First-principles data

Calculations on an O atom (bonded to 2 Ga and 1 Zn; 3.72 Å from the defect) at interstitial H (charge +1; as a hydroxyl; nearest metals Zn at 2.5 Å, Zn at 2.6 Å, Ga at 2.7 Å, In at 2.7 Å and In at 2.9 Å) in amorphous In-Ga-Zn oxide (In:Ga:Zn = 2:2:1) with r2SCAN (remark: not checked against measurements; a learned potential made the glass; without the cell's charged background, about 0.2 eV higher per unit of positive charge; with the core hole its sign may differ) yield an initial-state O 1s core-level shift (CLS) from the mean O binding energy in the defect-free film of -0.21 eV and a change in the atom's initial-state O 1s binding energy on introducing the defect of 0.23 eV.
Calculations on the wet-chemical oxidation of the Si-H bond in a Si(SiH$_{3}$)(OH)$_{2}$-H cluster representing silicon by aqueous HO$_{2}$⁻ (3 additional explicit water molecules, 1 M etchant, stepwise oxidation) with PBE0-D3(BJ)/SMD//B3LYP-D4 (remark: this method missed its lab check; the change with temperature is unreliable) yield a log₁₀(k$_{TST}$/s⁻¹) per bond (80 °C, [etchant] = 1 M) of 4.8.
Calculations on CN on Si-terminated t-MoSi$_{2}$(112) (lateral cell area: 1.24 nm²) with r2SCAN+rVV10//rev-vdW-DF2 (remark: not checked against measurements; the surface itself rearranges; at best metastable in rev-vdW-DF2; may be far too high, as forms that rebuild the surface were set aside) yield an adsorbate formation energy, averaged over all adsorbates at 14.5/nm², with respect to CH$_{4}$(g), NH$_{3}$(g) and H$_{2}$(g) of 3.20 eV.
With rev-vdW-DF2, we obtain for *TaCl$_{2}$ → *TaCl + *Cl on Al$_{3}$Ta(110) (Al-terminated) (remark: this method puts whole depositions too far uphill) a reaction energy E$_{rxn}$, non-interacting separate adsorbates of 0.41 eV.
With RPBE, we obtain for a Cr-vacancy complex ($\mathrm{Cr_{Rh}}$–$\mathrm{V_{Rh}}$) in Rh (elemental rhodium) in Fm$\bar{3}$m (minimum-energy geometry along the jump path) (remark: the same calculation in PBEsol missed its lab check) a P$_{min}$, lowest principal value of the elastic dipole tensor P$_{ij}$ (P > 0 for expansion) of -9.4 eV, an intermediate eigenvalue of the elastic dipole tensor (positive for lattice expansion) of -9.1 eV and a largest principal value of the elastic dipole tensor (positive for lattice expansion) of -8.9 eV.
With PBEsol, we obtain for rutile TiO$_{2}$ ((111) film strained to take up 50% of its lattice mismatch with RuO$_{2}$, single-domain C2/m phase, ideal rutile frame with a ≤ b, at 0 K and constant strain) (remark: the same calculation in r2SCAN+rVV10 missed its lab check; undoped rutile TiO2 comes out much too soft) a lowest principal static dielectric constant of 136, an intermediate principal static relative permittivity of 211 and a static dielectric constant κ along the highest-permittivity principal axis of 550.
With HSE06 on r2SCAN geometries, we obtain for a Zn atom (bonded to 4 O; 3.83 Å from the defect) at interstitial H (charge -1; as H on metal; nearest metals Zn at 1.7 Å, Zn at 1.7 Å, Zn at 2.4 Å, Zn at 2.5 Å and Zn at 3.0 Å) in amorphous InGaZnO4 (cooled at 270 K/ps) (remark: such values missed their lab check; a learned potential made the glass; usually not the lowest form at this charge) a QCC C_Q for Zn-67 of 25.1 MHz.
Calculations on V$_{3}$S (vanadium sulfide) in I$\bar{4}$2m (r2SCAN-optimized geometry) with PBEsol + Boltzmann transport with a constant mean free path (remark: the same calculation in r2SCAN missed its lab check) yield a normal Hall coefficient at 295 K (low field along a, negative for n-type conduction) of 0.782 ×10⁻¹⁰ m³/C, an ordinary weak-field Hall coefficient at 295 K with the field along the c axis (negative for electron-like carriers) of -6.37 ×10⁻¹⁰ m³/C and a 295 K ordinary Hall coeff. (low field, avg. over directions, − for electrons, + for holes) of -1.60 ×10⁻¹⁰ m³/C.
Calculations on the Ti_Si defect 0.6 Å beneath the Co/Si-terminated (100) surface of CoSi with r2SCAN+rVV10 on rescaled rev-vdW-DF2 geometries (remark: the same calculation in rev-vdW-DF2 missed its lab check on pure metals; the slab may have a lower magnetic state) yield a seg. energy (ref. like site at depth 4.4 Å, negative favors this site) of -0.28 eV.
With r2SCAN, we obtain for an O atom (bonded to 1 In, 1 Ga and 1 Zn; to 2 Ga and 1 Zn without the defect; 1.77 Å from the defect) at an O vacancy (charge +2; the missing O was bonded to 2 In and 2 Ga; nearest metals In at 2.2 Å, In at 2.5 Å, Ga at 2.5 Å, Ga at 2.6 Å and In at 3.0 Å) in amorphous In-Ga-Zn oxide (In:Ga:Zn = 2:1:1) (remark: not checked against measurements; a learned potential made the glass; includes a lasting rearrangement of the glass; without the cell's charged background, about 0.2 eV higher per unit of positive charge; with the core hole its sign may differ) an initial-state O 1s core-level shift (CLS) from the mean O binding energy in the defect-free film of -0.19 eV and a change in the atom's initial-state O 1s binding energy on introducing the defect of 0.15 eV.
Calculations on Ru-for-Al substitution at the Σ7 (321)[$\bar{1}$11] STGB of CsCl-type RuAl (substituting on the most compressed Al site, one antisite atom per 1.00 nm²) with r2SCAN (remark: not checked against measurements) yield a segregation energy relative to a substitutional site in bulk RuAl (negative = favorable segregation) of -0.30 eV.
Calculations on the fourth transition state in the aqueous cleavage of the Si-Ge bond of SiF3-GeH3 (a cluster model of SiGe) by F⁻ (3 further explicit waters, etchant at 1 mol/L, associative path; at this point: 2 H transfers) with ωB97M-V/SMD//B3LYP-D4 yield a charge of the central Si in Knizia's intrinsic atomic orbital scheme of 2.08 e and a leaving-germanium IAO charge of -0.35 e.
With ωB97X-D3(BJ), we obtain for the gas-phase abstraction Pt(MeCp)(CH3)3 + Cl → Pt(MeCp)(CH2)(CH3)2 + HCl a q_Pt (Hirshfeld, product 1) of 0.49 e, a new Cl–H bond length in the second product of 1.28 angstrom, a Mayer bond order of the second product's new chlorine–hydrogen bond of 0.99 and a charge on the chlorine centre in the second product by Hirshfeld partitioning of -0.13 e.
Calculations on the gas-phase dissociative ionization e⁻ + SiMeF3 → SiMeF2⁺ + F + 2 e⁻ with B2GP-PLYP-D3(BJ)//ωB97X-D3(BJ) (remark: not checked against measurements) yield a thermodynamic threshold energy at 0 K of 14.63 eV.
Calculations on gaseous BiI3 (name: bismuth triiodide) with r2SCAN-D4//ωB97X-D3(BJ) (remark: not checked against measurements) yield a vertical IP of 8.77 eV, an IE_ad (rearranged cation structure) of 8.70 eV and an adiabatic electron affinity (EA_a) of 2.65 eV.
Calculations on the reaction Ru(EtCp)* + H2 → RuH(EtCp)* + H* (with that H on an atom that held the fragment) on methylated amorphous SiO2 (a model of SiOCH), with 2.8 Si-CH3 and 1.4 OH per nm², carrying the product of O-H* + Ru(EtCp)2 → O-Ru(EtCp)* + EtCpH (in-plane cell area 1.45 nm², pressure of the gas 10 Pa) with transition-state theory on HSE06-D3(BJ)//r2SCAN+rVV10 (remark: not checked against measurements; one patch of a glass that a learned potential made; the precursor's own reaction is doubtful; the product can fall back, so it assumes a further step that takes 1 s; the slab may have a lower form) yield a common logarithm of the net per-site reaction rate in s⁻¹ at 150 °C, competition from other reactions ignored of -14.9, a common logarithm of the net per-site reaction rate in s⁻¹ at 250 °C, competition from other reactions ignored of -14.0, a common logarithm of the net per-site reaction rate in s⁻¹ at 350 °C, competition from other reactions ignored of -13.4 and a common logarithm of the net per-site reaction rate in s⁻¹ at 450 °C, competition from other reactions ignored of -13.0.